DFT results

Hf2CSe [R3m] was studied in r²SCAN, where its electronic density of states near the Fermi level (within about 0.4 eV) equals 0.164 states/eV per atom. A neutral F interstitial in KH3Cu2P2O8F2 [C2/m] (36-atom cell) was studied in HSE06, where its computed gap between the highest occupied and lowest unoccupied levels equals 0.709 eV, its total magnetization of the cell equals 5 Bohr magnetons and its largest atomic spin magnetic moment equals 1.077 Bohr magnetons. A silicon-for-aluminum substitution (site 3 of 5) in InAl5As2Sb4 [P3m1] (sublattice concentration 1/20) was studied in r²SCAN (remark: doubtful: the moment doesn't fit the electron count, so bands are partly filled on this k-mesh), where its total magnetization of the cell equals 0.778 Bohr magnetons and its largest atomic spin magnetic moment equals 0.139 Bohr magnetons. The (11-20) surface of SrMgAuAg [R3m] (14.0 Å film) was studied in v2-sregTM, where its work function φ equals 3.51 eV. Sr2CeO4 [Pbam] was studied in HSE06, where its computed bandgap equals 4.33 eV. a (0001)-oriented Ba4Zn2In surface [R-3m] (thickness t = 9.3 Å) was studied in HSE06, where its work function φ equals 2.24 eV. NaRuBi2O6 [P21/c] was studied in PBEsol (remark: not the ground state), where its bulk modulus B equals 71 GPa. An indium-for-titanium substitution in C15 TiCo2 (sublattice concentration 1/8) was studied in LDA, where its electronic density of states near the Fermi level (within about 0.4 eV) equals 1.432 states/eV per atom. Within HSE06, the (111) surface of CoPt3 [Pm-3m] (8.8 Å film) is found to have an electronic density of states near the Fermi level (within about 0.2 eV) of 0.513 states/eV per atom, an electron spin polarization in an energy window around EF of -13.02 % and a largest atomic spin magnetic moment of 2.537 Bohr magnetons. A neutral fluorine self-interstitial in Ag5InF8 [I-4] (supercell size: 28 atoms, reference: pure elements) was studied in LDA (remark: doubtful: it includes the strain energy of another functional's geometry), where its defect formation enthalpy ΔHf equals -1.41 eV. The neutral tungsten vacancy (next to 4 Pd, 6 Pt and 2 W) in W2Pt3Pd [Pmm2] (supercell size: 36 atoms, reference: pure elements) was studied in r²SCAN, where its defect formation enthalpy ΔHf equals 1.96 eV. TaNb3N4O4 [C2] was studied in OFR2, where its orientationally averaged effective hole mass (harmonic average) equals 0.506 m₀ and its mixing energy relative to TaNO and NbNO in the I41md structure equals 0.106 meV per atom. TaNb4Se2S2 [C2/m] was studied in HSE06 (remark: doubtful: it includes the strain energy of another functional's geometry), where its formation energy equals -0.92 eV per atom. Within PBEsol, a (100)-oriented CaFeIrP2 surface [I-4m2] (thickness t = 3.9 Å) is found to have a ⟨dNN⟩ of 2.366 Å and an extent of the slab's atomic coordinates along the surface normal of 2.368 Å. The (010) surface of LaCoC2 [Cc] (8.1 Å film) was studied in r²SCAN, where its IP equals 2.86 eV. Br substituting for C in Al4CO4 [Cmc21] (1 in 6) was studied in SevenNet-0+D3(BJ) (machine-learned potential), where its substitution energy E_sub equals 2.36 eV. Within LDA, the (10-11) surface of Pd3Te4 [R-3m] (10.5 Å film) (remark: doubtful: it includes the strain energy of another functional's geometry) is found to have a surface energy γ of 0.94 J m-2. Within PBEsol, HfNb2CN2 [I4mm] is found to have a lowest optical phonon frequency at Γ (imaginary shown as negative) of 127.5 cm^-1. Au2GaTe3 [Cc] was studied in HSE06, where its computed bandgap equals 0.00 eV. Within r²SCAN, the (001) surface of Ag2Cu3Al2 [C2/m] (20.8 Å film) is found to have a ⟨dNN⟩ of 2.538 Å, an extent of the slab's atomic coordinates along the surface normal of 19.58 Å and a shortest nearest-neighbor distance of 2.445 Å. Within HSE06, La8Al2Sb2Se3S [C2/m] is found to have a volume per atom of 30.7 Å3/atom. Within PBEsol, the (010) surface of Pd8AuSn2 [Immm] (10.8 Å film) is found to have a work function φ of 4.94 eV. Within PBEsol, InGa4AlSb6 [Cm] is found to have a lowest optical phonon frequency at Γ (imaginary shown as negative) of 35.35 cm^-1. Within PET-OMAD-S (machine-learned potential), the neutral aluminum vacancy (next to 1 As and 3 P) in In2Al2P3As [Cm] (supercell size: 32 atoms, reference: pure elements) is found to have a defect formation enthalpy ΔHf of 2.61 eV.